First-principles data

Q: What does rev-vdW-DF2 give for AlBN2 [Pm]?
A: The computed E_gap is 1.58 eV.